Crystal  System  Functional  Remark  Result
V_N carrying 2 extra F atoms near the Si3N4 interface with the polar faces of GaN  1.4 Å from the N-face GaN (000-1) interface (interface 2) into the amorphous Si3N4  r2SCAN  one site in one model; a metastable level in HSE06; the glass itself may hold the carrier; the same calculation in HSE06 missed its lab check  trap energy ET − EV for the 0/-1 transition, with respect to the GaN valence band 0.88 eV
V_O–2H complex near the Al2O3/GaN(0001) interface  2.7 Å from the Ga-face GaN (0001) interface (interface 1) into the amorphous Al2O3  HISS  one site in one model; one charge is only metastable; the same calculation in HSE06 missed its lab check  trap energy ET − EV for the +2/+1 transition, with respect to the GaN valence band 4.57 eV
H_i near the SiO2/GaN(1-100) interface  depth of 3.3 Å in amorphous SiO2 from interface 1, 1 O neighbor(s) in charge state +1, 1 Si neighbor(s) in charge state -1  HISS  one site in one model; its depth differs with its charge; the same calculation in HSE06 missed its lab check  trap energy ET − EV for the +1/-1 transition, with respect to the GaN valence band 3.57 eV